First-principles data

Q: What does TM give for NiCu2Zn (P4/mmm) (remark: doubtful: it includes the strain energy of another functional's geometry)?
A: The formation enthalpy is -0.14 eV atom⁻¹.

Task: estimate the DFT-PBEsol result for Ti2CN (P-3m1).
Answer: formation enthalpy -1.44 eV atom⁻¹

Q: What does DFT-PBEsol give for ZnCa$_4$Se$_5$ (I$\bar{4}$m2, No. 119)?
A: The formation enthalpy is -1.47 eV atom⁻¹.

Q: What does PET-OMAD-S (machine-learned potential) give for AlGa$_2$AuSc$_3$Ge$_2$ (Amm2, No. 38)?
A: The formation enthalpy is -0.71 eV atom⁻¹.

Experimentally, Cu3Al (phase not stated) has a formation enthalpy of -0.182 eV/atom (298 K).
Q: What does rSCAN give for Cu3Al (I4/mmm) (remark: doubtful: it includes the strain energy of another functional's geometry)?
A: The formation enthalpy is -0.19 eV atom⁻¹.

Task: estimate the DFT (r2SCAN) result for MgHf4InN2 (P-6m2).
Answer: formation enthalpy -1.04 eV atom⁻¹

Task: estimate the DFT-PBEsol result for ZnHgBeSe$_3$ (Imm2, No. 44).
Answer: formation enthalpy -0.51 eV atom⁻¹

Q: What does BEEF-vdW give for Hf2TeSe5 (Pm)?
A: The formation enthalpy is -0.93 eV atom⁻¹.

Task: estimate the DFT (r2SCAN) result for RbCs2OCl (P4/mbm).
Answer: formation enthalpy -1.52 eV atom⁻¹

Q: What does vdW-DF-C09 give for PdTaGeSi (Pmn2$_1$, No. 31) (remark: doubtful: it includes the strain energy of another functional's geometry)?
A: The formation enthalpy is -0.24 eV atom⁻¹.

Q: What does DFT-PBEsol give for Pt$_3$NiNb$_2$ (C2, No. 5)?
A: The formation enthalpy is -0.62 eV atom⁻¹.

Task: estimate the MS0 result for HfTaV2C4 (Cmmm).
Answer: formation enthalpy -0.47 eV atom⁻¹

Q: What does r2SCAN+rVV10 give for Cd3Zn2Te5 (I-4m2)?
A: The formation enthalpy is -0.51 eV atom⁻¹.

Task: estimate the r2SCAN+rVV10 result for MnAu2 (I4/mmm).
Answer: formation enthalpy -0.32 eV atom⁻¹

Q: What does rVV10 give for Pb$_2$CaBr$_6$ (C2/m, No. 12)?
A: The formation enthalpy is -1.57 eV atom⁻¹.

Q: What does OFR2 give for InAlCdGeSbAs$_3$ (P1, No. 1)?
A: The formation enthalpy is -0.21 eV atom⁻¹.

Q: What does PET-MAD-S 1.6 (machine-learned potential) give for chalcopyrite BeSiN2 (I-42d)?
A: The formation enthalpy is -1.43 eV atom⁻¹.

Task: estimate the hybrid DFT (HSE06) result for Sn$_2$NiAuPd (P3m1, No. 156).
Answer: formation enthalpy -0.32 eV atom⁻¹

Task: estimate the PET-MAD-S 1.6 (machine-learned potential) result for TiCu$_3$LiS$_4$ (P$\bar{4}$3m, No. 215).
Answer: formation enthalpy -0.99 eV atom⁻¹

Q: What does DFT-PBEsol give for Ga$_3$InPSb$_3$ (R3m, No. 160)?
A: The formation enthalpy is -0.12 eV atom⁻¹.

Q: What does DFT (LDA) give for cubic spinel Zn$_2$GeO$_4$ (remark: doubtful: it includes the strain energy of another functional's geometry)?
A: The formation enthalpy is -1.82 eV atom⁻¹.

Task: estimate the r2SCAN+SOC result for Al7P4SbAs2 (P1).
Answer: formation enthalpy -0.62 eV atom⁻¹

Task: estimate the r2SCAN+rVV10 result for PtSnS$_2$Se$_2$ (P$\bar{6}$m2, No. 187).
Answer: formation enthalpy -0.13 eV atom⁻¹

Task: estimate the vdW-DF3-opt1 result for Nb$_2$Ta$_2$CN (P3m1, No. 156).
Answer: formation enthalpy -0.80 eV atom⁻¹